DFT results

Compound; Space group; System; experiment; Functional; Remark; Result
cubic Nb6BiSb; Pm-3; Si_Sb, 1 of 4 replaced; -; r2SCAN meta-GGA; -; "lattice constant a 5.296 Å; mean distance from the doped site to its 12 nearest neighbours 2.885 Å; change in volume per atom -1.093 %"
tetragonal RuIrSi2; P4/mmm; -; -; r2SCAN meta-GGA; -; "lattice constant a 2.988 Å; lattice constant c 5.730 Å"
2H-WS2; P63/mmc; P substituting for S, under +2% of biaxial strain in the (0001) plane, 1 in 16; -; PBE+D3(BJ); -; "lattice constant a 3.217 Å; lattice constant c 11.91 Å; mean distance from the doped site to its 3 nearest neighbours 2.426 Å; change in volume per atom -1.180 %"
ScCu2InO4; P-3m1; under -1% of biaxial strain in the (0001) plane; -; DFT (PBEsol); -; "lattice constant a 3.220 Å; lattice constant c 11.48 Å"
orthorhombic TiOHCl; Pmm2; Te_Cl, Te doping level: 25%; -; DFT (PBEsol); -; "lattice constant a 3.077 Å; lattice constant b 2.997 Å; lattice constant c 5.526 Å; mean distance from the doped site to its 4 nearest neighbours 2.486 Å; change in volume per atom 5.960 %"
trigonal ordered Ga0.375Al0.625As0.5Sb0.5; P3m1; Be_Al (site 4 of 5), Be doping level: 20%; -; DFT (PBEsol); -; "lattice constant a 4.114 Å; lattice constant c 27.43 Å; mean distance from the doped site to its 4 nearest neighbours 2.388 Å; change in volume per atom -3.265 %"
SnCuO2; P4mm; -; -; PBE+D3(BJ); -; "lattice constant a 3.847 Å; lattice constant c 4.134 Å; density 5.816 g/cm³; mean distance to the nearest neighbour 2.032 Å; mean spacing of the layers 4.133 Å"
trigonal ordered SnSSe0.5Te0.5; P3m1; Bi_Sn (next to 3 Se and 3 Te), -0.75% biaxial strain in the (0001) plane (indexed on the ordered cell), 25% Bi doping; -; PBE+D3(BJ); -; "lattice constant a 3.764 Å; lattice constant c 12.46 Å; mean distance from the doped site to its 6 nearest neighbours 2.991 Å; change in volume per atom 2.081 %"
monoclinic TiTaAl2; P2/m; Sn_Al (next to 6 Al, 2 Ta and 4 Ti), 1 of 18 replaced; -; DFT (PBE); -; "lattice constant a 5.025 Å; lattice constant b 2.883 Å; lattice constant c 5.093 Å; mean distance from the doped site to its 12 nearest neighbours 2.947 Å; change in volume per atom 1.014 %"
trigonal TiSnS3Se; P3m1; -; -; r²SCAN+D3(BJ); -; "lattice constant a 3.589 Å; lattice constant c 11.77 Å"
C15 ZrMo2; -; -; a = 7.581 Å (MgCu2 type); DFT (PBEsol); -; lattice constant a 7.525 Å
trigonal lanthanum lutetium oxide; P3m1; -; -; DFT (PBEsol); -; "lattice constant a 3.745 Å; lattice constant c 17.61 Å"
rhombohedral chromium silicon tritelluride; R-3; Fe_Cr, 1 of 6 replaced; -; rev-vdW-DF2; -; "lattice constant a 6.800 Å; lattice constant c 20.23 Å; mean distance from the doped site to its 6 nearest neighbours 2.663 Å; change in volume per atom -1.254 %"
hexagonal TaSTe; P-6m2; Nb_Ta (next to 6 Te), Nb doping level: 12.5%; -; rev-vdW-DF2; doubtful: the cells may differ in a second way, such as a distortion that only some of them made, so their differences needn't come from the stated change; "lattice constant a 3.421 Å; lattice constant c 13.31 Å; mean distance from the doped site to its 6 nearest neighbours 2.824 Å; change in volume per atom 0.055 %"
rhombohedral RbKSn2O3; R-3m; Sb_Sn, +1% biaxial strain in the (0001) plane (indexed on the ordered cell), 12.5% Sb doping; -; DFT (PBEsol); -; "lattice constant a 6.156 Å; lattice constant c 14.21 Å; mean distance from the doped site to its 3 nearest neighbours 2.006 Å; change in volume per atom -0.876 %"
gallium(III) antimonide; -; -; a = 6.09 Å (cubic, single crystal), density 5.6 g/cm³ (solid at its melting point); DFT (PBEsol); -; "lattice constant a 6.112 Å; density 5.571 g/cm³; mean distance to the nearest neighbour 2.646 Å; shortest distance between two atoms 2.646 Å"
tetragonal ordered In0.25Ga0.5Al0.25As; P-4m2; Ge_In, 1 of 4 replaced; -; r2SCAN meta-GGA; -; "lattice constant a 4.083 Å; lattice constant c 11.55 Å; mean distance from the doped site to its 4 nearest neighbours 2.515 Å; change in volume per atom -0.305 %"
monoclinic ordered Hf0.5Zr0.25Ti0.25O2; Pm; -; -; DFT (PBEsol); -; "lattice constant a 5.326 Å; lattice constant b 3.394 Å; lattice constant c 7.575 Å; density 7.817 g/cm³; mean distance to the nearest neighbour 2.020 Å; β of the conventional cell 104.5 °"
monoclinic ordered Sc0.6Al0.4N; C2/m; C_N (next to 4 Al and 2 Sc), 1 of 15 replaced; -; DFT (PBEsol); -; "lattice constant a 10.18 Å; lattice constant b 3.072 Å; lattice constant c 7.481 Å; mean distance from the doped site to its 6 nearest neighbours 2.165 Å; change in volume per atom 0.744 %"
L10 NiCu; -; -; -; DFT-LDA; -; "lattice constant a 2.441 Å; lattice constant c 3.505 Å; density 9.722 g/cm³; mean distance to the nearest neighbour 2.441 Å; shortest distance between two atoms 2.441 Å"
tetragonal KAg2SbS4; I-42m; Mn_Ag, 1 of 8 replaced; -; DFT (PBE); -; "lattice constant a 6.798 Å; lattice constant c 9.171 Å; mean distance from the doped site to its 4 nearest neighbours 2.378 Å; change in volume per atom -0.288 %"
trigonal TaWMoP3; P3m1; -; -; r2SCAN meta-GGA; -; "lattice constant a 3.260 Å; lattice constant c 9.703 Å"
monoclinic Ti3CN2; C2/m; -; -; r2SCAN meta-GGA; -; "lattice constant a 9.534 Å; lattice constant b 4.261 Å; lattice constant c 6.030 Å"
monoclinic ordered NiGe0.625Si0.375; Pm; -; -; DFT (PBE); -; "lattice constant a 5.350 Å; lattice constant b 3.417 Å; lattice constant c 11.53 Å; density 7.228 g/cm³; mean distance to the nearest neighbour 2.329 Å; β of the conventional cell 90.00 °"
tetragonal Mn3Co3Pt2; P4mm; Au_Pt (next to 8 Co and 4 Mn), Au doping level: 25%; -; DFT (PBE); not the ground state; "lattice constant a 3.823 Å; lattice constant c 7.417 Å; mean distance from the doped site to its 12 nearest neighbours 2.667 Å; change in volume per atom 1.397 %"
ScAlN2; P3m1; Ge substituting for N (next to 3 Al and 1 Sc), 1 in 18; -; DFT (PBE); -; "lattice constant a 3.398 Å; lattice constant c 5.242 Å; mean distance from the doped site to its 4 nearest neighbours 2.455 Å; change in volume per atom 4.410 %"
SnSi3; Pmma; -; -; DFT (PBEsol); -; "lattice constant a 3.956 Å; lattice constant b 8.128 Å; lattice constant c 5.709 Å; density 3.672 g/cm³; mean distance to the nearest neighbour 2.416 Å; shortest distance between two atoms other than H 2.360 Å"
orthorhombic ordered ZrSi0.5Ge0.5; Pmn2_1; -; -; DFT (PBEsol); -; "lattice constant a 3.823 Å; lattice constant b 6.995 Å; lattice constant c 5.323 Å"
Ba2ZrSnP2Cl2; -; freestanding sheet; -; DFT (PBEsol); doubtful: the result may have an error that comes from the set-up or the analysis; lattice constant a 4.640 Å
B2 ruthenium monoaluminide; -; vanadium-for-Al substitution, 1 of 16 replaced; -; r2SCAN meta-GGA; -; "lattice constant a 2.983 Å; mean distance from the doped site to its 8 nearest neighbours 2.566 Å; change in volume per atom -0.005 %"
trigonal ZrSn3S4Se4; P3m1; Bi_S (site 1 of 4), 1 of 12 replaced; -; PBE+D3(BJ); -; "lattice constant a 3.735 Å; lattice constant c 24.00 Å; mean distance from the doped site to its 3 nearest neighbours 3.020 Å; change in volume per atom 1.714 %"
ZnCdSe2; P3m1; As substituting for Se (next to 4 Zn), 25% As; -; DFT (PBE); -; "lattice constant a 4.169 Å; lattice constant c 14.12 Å; mean distance from the doped site to its 4 nearest neighbours 2.526 Å; change in volume per atom -0.389 %"